Sc4Pd2InGa [R-3m] by r2SCAN => mean interband ε2 from 800 to 2500 nm 10